First-principles data

At the AM05 level, the (010) surface of ZrTiO4 (space group P21/m) (3.8 Å film) shows an electron affinity (EA) of 3.35 eV.